First-principles data

crystal & case & functional & remark & result \\
\hline
single-layer WSe2 & one impact of a neutral 25 eV Xe atom, incident along the normal, aimed at a point 0.1 Å from the highest W atom, on a line that passes 1.84 Å from Se at the top and 1.87 Å from Se at the top, slab at 0 K, depths below the host's highest atom, negative above it & r2SCAN molecular dynamics & one trajectory, not a mean & distance from the projectile to the nearest atom at 77.9 fs 2.38 Å; distance from the projectile to the nearest atom at 119.1 fs 2.92 Å; distance from the projectile to the nearest atom at 161.1 fs 2.95 Å; distance from the projectile to the nearest atom at 196.7 fs 3.18 Å; distance from the projectile to the nearest atom at 250.8 fs 4.18 Å; distance from the projectile to the nearest atom at 276.9 fs 4.54 Å \\
F-Si(100)(2×1) with one Si-F bond on each dimer atom & one impact of a neutral 75 eV Ar atom, incident along the normal, aimed at a point 0.1 Å from the highest atom, which is F, on a line that passes 0.11 Å from F 1.5 Å above the top and 0.60 Å from Si at the top, slab at 0 K, depths below the host's highest atom, negative above it & r2SCAN molecular dynamics & one trajectory, not a mean & distance from the projectile to the nearest atom at 0.7 fs 3.22 Å; distance from the projectile to the nearest atom at 4.1 fs 2.57 Å; distance from the projectile to the nearest atom at 7.5 fs 1.93 Å; distance from the projectile to the nearest atom at 11.1 fs 1.35 Å; distance from the projectile to the nearest atom at 14.5 fs 1.13 Å; distance from the projectile to the nearest atom at 16.4 fs 1.22 Å \\
pristine amorphous Al2O3 surface & one impact of a neutral 50 eV Ar atom, incident along the normal, on a line that passes 0.83 Å from O 1.5 Å below the top and 1.21 Å from Al 1.9 Å below the top, slab at 0 K, depths below the host's highest atom, negative above it & r2SCAN molecular dynamics & one trajectory, not a mean; a learned potential made the glass & distance from the projectile to the nearest atom at 0.8 fs 3.33 Å; distance from the projectile to the nearest atom at 5 fs 2.71 Å; distance from the projectile to the nearest atom at 9.2 fs 2.12 Å; distance from the projectile to the nearest atom at 13.5 fs 1.65 Å; distance from the projectile to the nearest atom at 17.1 fs 1.55 Å; distance from the projectile to the nearest atom at 19.1 fs 1.64 Å \\
clean TiN(100) surface & one impact of a neutral 25 eV Ar atom, incident along the normal, on a line that passes 0.63 Å from N at the top and 1.49 Å from Ti 0.2 Å below the top, slab at 0 K, depths below the host's highest atom, negative above it & r2SCAN molecular dynamics & one trajectory, not a mean & distance from the projectile to the nearest atom at 1.2 fs 3.87 Å; distance from the projectile to the nearest atom at 7.1 fs 3.23 Å; distance from the projectile to the nearest atom at 13 fs 2.60 Å; distance from the projectile to the nearest atom at 19.1 fs 2.03 Å; distance from the projectile to the nearest atom at 26 fs 1.72 Å; distance from the projectile to the nearest atom at 32.6 fs 1.81 Å \\
α-cristobalite SiO2(101) at a coverage of 4.9 F/nm² & one impact of a neutral 25 eV Ar atom, incident along the normal, aimed at a point 0.1 Å from the highest Si atom, on a line that passes 0.72 Å from F 1.3 Å above the top and 0.10 Å from Si 0.1 Å below the top, slab at 0 K, depths below the host's highest atom, negative above it & r2SCAN molecular dynamics & one trajectory, not a mean & distance from the projectile to the nearest atom at 68.2 fs 2.70 Å; distance from the projectile to the nearest atom at 111.5 fs 3.11 Å; distance from the projectile to the nearest atom at 155.4 fs 2.70 Å; distance from the projectile to the nearest atom at 176.4 fs 2.85 Å; distance from the projectile to the nearest atom at 219.1 fs 3.69 Å \\
single-layer WS2 & one impact of a neutral 5 eV Cl atom, incident along the normal, aimed at a point 0.1 Å from the highest W atom, on a line that passes 1.77 Å from S at the top and 1.80 Å from S at the top, slab at 0 K, depths below the host's highest atom, negative above it & r2SCAN molecular dynamics & one trajectory, not a mean & distance from the projectile to the nearest atom at 95.7 fs 2.52 Å; distance from the projectile to the nearest atom at 113.1 fs 2.72 Å; distance from the projectile to the nearest atom at 130.5 fs 3.28 Å; distance from the projectile to the nearest atom at 148.6 fs 4.00 Å \\
hydroxylated monoclinic HfO2(-111), with 2.3 terminal OH, 2.3 bridging OH and 2.3 H2O per nm² & one impact of a neutral 50 eV Ar atom, incident along the normal, on a line that passes 1.16 Å from H 0.2 Å above the top and 1.18 Å from O 0.3 Å below the top, slab at 0 K, depths below the host's highest atom, negative above it & r2SCAN molecular dynamics & one trajectory, not a mean & distance from the projectile to the nearest atom at 176.5 fs 3.68 Å \\
structurally rearranged amorphous Si3N4 surface bearing NH2 and NH groups & one impact of a neutral 5 eV Cl atom, incident along the normal, aimed at a point 0.1 Å from the highest Si atom, on a line that passes 0.60 Å from H 0.7 Å above the top and 0.66 Å from N at the top, slab at 0 K, depths below the host's highest atom, negative above it & r2SCAN molecular dynamics & one trajectory, not a mean; a learned potential made the glass & distance from the projectile to the nearest atom at 99.2 fs 1.94 Å; distance from the projectile to the nearest atom at 115.4 fs 2.11 Å; distance from the projectile to the nearest atom at 156.1 fs 2.06 Å; distance from the projectile to the nearest atom at 196.1 fs 2.17 Å; distance from the projectile to the nearest atom at 236.7 fs 2.07 Å; distance from the projectile to the nearest atom at 277.3 fs 2.00 Å \\
bare Ru(0001) & one impact of a neutral 25 eV H atom, incident along the normal, on a line that passes 0.77 Å from Ru at the top and 1.30 Å from Ru 2.0 Å below the top, slab at 0 K, depths below the host's highest atom, negative above it & r2SCAN molecular dynamics & one trajectory, not a mean; leaves out the loss to the electrons, which may be larger & distance from the projectile to the nearest atom at 5.7 fs 1.41 Å; distance from the projectile to the nearest atom at 6.6 fs 1.29 Å; distance from the projectile to the nearest atom at 7.7 fs 0.83 Å; distance from the projectile to the nearest atom at 7.8 fs 0.85 Å; distance from the projectile to the nearest atom at 9.8 fs 1.17 Å; distance from the projectile to the nearest atom at 11.7 fs 1.60 Å \\
clean (110) surface of molybdenum & one impact of a neutral 5 eV F atom, incident along the normal, on a line that passes 0.87 Å from Mo at the top and 0.84 Å from Mo 2.1 Å below the top, slab at 0 K, depths below the host's highest atom, negative above it & r2SCAN molecular dynamics & one trajectory, not a mean & distance from the projectile to the nearest atom at 1 fs 3.04 Å; distance from the projectile to the nearest atom at 8 fs 2.43 Å; distance from the projectile to the nearest atom at 14.5 fs 1.84 Å; distance from the projectile to the nearest atom at 21 fs 1.46 Å; distance from the projectile to the nearest atom at 23.7 fs 1.53 Å; distance from the projectile to the nearest atom at 32.1 fs 1.94 Å \\
initially bare W(110), after adding 14.2 F per nm² & one impact of a neutral 25 eV Ar atom, incident along the normal, aimed at a point 0.1 Å from the highest W atom, on a line that passes 1.27 Å from F 1.6 Å above the top and 1.48 Å from F 1.6 Å above the top, slab at 0 K, depths below the host's highest atom, negative above it & r2SCAN molecular dynamics & one trajectory, not a mean & distance from the projectile to the nearest atom at 55 fs 2.50 Å; distance from the projectile to the nearest atom at 74 fs 2.78 Å; distance from the projectile to the nearest atom at 92.6 fs 3.03 Å; distance from the projectile to the nearest atom at 113.1 fs 3.31 Å \\
free monolayer of h-BN & one impact of a neutral 15 eV Ar atom, incident along the normal, on a line that passes 0.71 Å from B at the top and 0.73 Å from N at the top, slab at 0 K, depths below the host's highest atom, negative above it & r2SCAN molecular dynamics & one trajectory, not a mean & distance from the projectile to the nearest atom at 1.3 fs 3.51 Å; distance from the projectile to the nearest atom at 8.9 fs 2.88 Å; distance from the projectile to the nearest atom at 16.6 fs 2.28 Å; distance from the projectile to the nearest atom at 26.4 fs 1.75 Å; distance from the projectile to the nearest atom at 28.2 fs 1.70 Å; distance from the projectile to the nearest atom at 65.7 fs 2.95 Å \\